We ran HSE06 + SOC on the In0.5625Ga0.4375As0.875P0.125/InxAl1−xP (x = 0.5625) heterojunction (substrate: In0.5625Al0.4375P(001)) and found that its hole barrier from the first layer into the second is 0.802 eV and its calculated first layer's gap is 0.798 eV.

We ran HSE06 + SOC on the InxGa1−xN (x = 0.125)/AlxGa1−xN (x = 0.25) heterojunction (substrate: GaN(0001)) (remark: this method failed a lab check: barrier for holes) and found that its hole barrier from the first layer into the second is 0.308 eV.

When β-Al0.5In0.25Ga1.25O3/β-Al1.5Ga0.5O3 on β-Al0.75Ga1.25O3(010) is calculated with a dielectric-dependent hybrid + SOC (remark: this method failed a lab check: barrier for holes), the hole barrier from the first layer into the second is 0.276 eV.

When In0.125Al0.3125Ga0.5625N/AlN on GaN(0001) is calculated with HSE06 + SOC (remark: this method failed a lab check: barrier for holes), the hole barrier from the first layer into the second is 0.474 eV.

When NaSbO3/AgTa0.25Nb0.75O3 on NaSbO3(001) is calculated with a dielectric-dependent hybrid + SOC, the hole barrier from the first layer into the second is -1.93 eV, the calculated first layer's gap is 3.82 eV and the calculated second layer's gap is 2.17 eV.

We ran a dielectric-dependent hybrid + SOC on β-Al0.75In0.25GaO3/β-AlGaO3 on β-Ga2O3(−201) (remark: this method failed a lab check: barrier for holes) and found that its hole barrier from the first layer into the second is 0.238 eV.

We ran a dielectric-dependent hybrid + SOC on the β-Al0.25In0.25Ga1.5O3/β-Al0.75In0.5Ga0.75O3 heterojunction (substrate: β-Al0.75In0.5Ga0.75O3(010)) (remark: this method failed a lab check: barrier for holes) and found that its hole barrier from the first layer into the second is 0.0127 eV.

We ran a dielectric-dependent hybrid + SOC on La0.5Bi0.5ScO3/PbTiO3 on GdScO3(001) and found that its hole barrier from the first layer into the second is -0.208 eV, its calculated first layer's gap is 3.79 eV and its calculated second layer's gap is 2.42 eV.

When the AlN/AlxGa1−xN (x = 0.625) heterojunction (substrate: GaN(0001)) is calculated with HSE06 + SOC (remark: this method failed a lab check: barrier for holes), the hole barrier from the first layer into the second is -0.152 eV.

We ran a dielectric-dependent hybrid + SOC on the β-(AlxGa1−x)2O3 (x = 0.25)/β-Al1.5In0.25Ga0.25O3 heterojunction (substrate: β-Al1.5Ga0.5O3(010)) (remark: this method failed a lab check: barrier for holes) and found that its hole barrier from the first layer into the second is 0.319 eV.

When the ZnTe/InAs1−xPx (x = 0.5) heterojunction (substrate: GaSb(110)) is calculated with HSE06 + SOC, the hole barrier from the first layer into the second is 0.00714 eV, the calculated first layer's gap is 1.95 eV and the calculated second layer's gap is 0.526 eV.

When NaNbO3/LaAlO3 on LaAlO3(001) is calculated with a dielectric-dependent hybrid + SOC, the hole barrier from the first layer into the second is -0.0846 eV, the calculated first layer's gap is 3.53 eV and the calculated second layer's gap is 5.68 eV.